First-principles data

- amorphous InGaZnO4 of low density (5.53 g/cm³), Ga atom (with a share of the trapped electrons; neighbours O at 1.96, 1.97 and 1.97 Å; nearest metal Zn at 2.66 Å; 1.22 Å from the defect) at an O vacancy (charge 0; the missing O was bonded to 2 Ga and 2 Zn; nearest metals Ga at 1.2 Å, Zn at 1.8 Å, Zn at 1.9 Å, Ga at 2.6 Å and Ga at 2.9 Å): HSE06 on r2SCAN geometries (remark: such values missed their lab check; a learned potential made the glass) C_Q (e²qQ/h) of ⁷¹Ga 17.0 MHz, EFG asymmetry parameter η 0.71
- am-Ga$_{2}$O$_{3}$, Ga atom (bonded to 4 O and 1 H; to 4 O without the defect; 1.65 Å from the defect) at interstitial H (charge -1; as H on metal; nearest metals Ga at 1.6 Å, Ga at 1.7 Å, Ga at 2.5 Å, Ga at 2.6 Å and Ga at 3.2 Å): r²SCAN (remark: such values missed their lab check; a learned potential made the glass; usually not the lowest form at this charge) C_Q (e²qQ/h) of ⁷¹Ga -16.1 MHz, EFG asymmetry parameter η 0.84
- amorphous In-Ga-Zn oxide (In:Ga:Zn = 2:1:1), Ga atom (bonded to 4 O; 3.46 Å from the defect) at interstitial H (charge -1; as H on metal; nearest metals In at 1.8 Å, In at 1.9 Å, Ga at 2.8 Å, In at 3.4 Å and Ga at 3.5 Å): r²SCAN (remark: such values missed their lab check; a learned potential made the glass; usually not the lowest form at this charge) C_Q (e²qQ/h) of ⁷¹Ga -21.0 MHz, EFG asymmetry parameter η 0.58
- amorphous In-Ga oxide (In:Ga = 1:1), Ga atom (bonded to 4 O at 1.84 to 1.85 Å), defect-free, quenched sample 4: r²SCAN (remark: such values missed their lab check; a learned potential made the glass) C_Q (e²qQ/h) of ⁷¹Ga -9.4 MHz, EFG asymmetry parameter η 0.23
- amorphous In-Ga oxide (In:Ga = 1:5), Ga atom (bonded to 5 O at 1.84 to 2.28 Å), defect-free, quenched sample 2: r2SCAN with semicore states (remark: such values missed their lab check; a learned potential made the glass) C_Q (e²qQ/h) of ⁷¹Ga 20.1 MHz
- amorphous In-Ga-Zn oxide (In:Ga:Zn = 1:2:1), Ga atom (bonded to 4 O at 1.82 to 1.94 Å), defect-free, quenched sample 3: HSE06 on r2SCAN geometries (remark: such values missed their lab check; a learned potential made the glass) C_Q (e²qQ/h) of ⁷¹Ga 21.0 MHz
- amorphous Ga-Zn-O with Ga:Zn = 1:1, Ga atom (bonded to 4 O; 3.38 Å from the defect) at an O vacancy (charge +2; the missing O was bonded to 2 Ga and 1 Zn; nearest metals Ga at 1.9 Å, Ga at 2.0 Å, Zn at 2.2 Å, Zn at 3.1 Å and Ga at 3.2 Å): HSE06 on r2SCAN geometries (remark: such values missed their lab check; a learned potential made the glass; the sign means little, as η is near 1) C_Q (e²qQ/h) of ⁷¹Ga -15.2 MHz
- amorphous Ga-Zn-O with Ga:Zn = 2:1, Ga atom (with a share of the trapped electrons; neighbours O at 1.94, 1.94 and 2.23 Å; H at 1.76 Å; nearest metal Ga at 2.50 Å; 1.74 Å from the defect) at an O vacancy holding one H (charge -1; as H on metal; the missing O was bonded to 2 Ga and 2 Zn; nearest metals Ga at 1.1 Å, Ga at 1.7 Å, Zn at 2.5 Å, Ga at 3.2 Å and Zn at 3.4 Å): r²SCAN (remark: such values missed their lab check; a learned potential made the glass; metals trap two of the electrons, and in HSE06 such forms are almost never as stable as charge +1; includes a lasting rearrangement of the glass; the sign means little, as η is near 1) C_Q (e²qQ/h) of ⁷¹Ga -17.5 MHz, EFG asymmetry parameter η 0.91
- amorphous Ga-Zn oxide (Ga:Zn = 5:1), Ga atom (bonded to 4 O; 3.56 Å from the defect) at interstitial H (charge -1; as H on metal; nearest metals Zn at 1.7 Å, Ga at 1.7 Å, Zn at 3.1 Å, Ga at 3.2 Å and Zn at 3.2 Å): HSE06 on r2SCAN geometries (remark: such values missed their lab check; a learned potential made the glass; usually not the lowest form at this charge; includes a lasting rearrangement of the glass; the sign means little, as η is near 1) C_Q (e²qQ/h) of ⁷¹Ga 16.0 MHz
- amorphous In-Ga-Zn oxide (In:Ga:Zn = 1:3:6), Ga atom (bonded to 4 O; 2.49 Å from the defect) at an O vacancy (charge +2; the missing O was bonded to 1 Ga and 3 Zn; nearest metals Zn at 2.1 Å, Zn at 2.4 Å, Ga at 2.5 Å, Ga at 2.9 Å and Zn at 3.2 Å): HSE06 on r2SCAN geometries (remark: such values missed their lab check; a learned potential made the glass; the structure isn't a minimum in HSE06; includes a lasting rearrangement of the glass; the sign means little, as η is near 1) C_Q (e²qQ/h) of ⁷¹Ga -9.8 MHz
- a-In–Ga–Zn–O with cation ratio In:Ga:Zn = 2:2:1, Ga atom (bonded to 5 O; 3.80 Å from the defect) at interstitial H (charge -1; as H on metal; nearest metals Ga at 1.7 Å, Zn at 1.7 Å, In at 3.0 Å, Ga at 3.0 Å and In at 3.2 Å): HSE06 on r2SCAN geometries (remark: such values missed their lab check; a learned potential made the glass; usually not the lowest form at this charge; includes a lasting rearrangement of the glass) C_Q (e²qQ/h) of ⁷¹Ga -10.7 MHz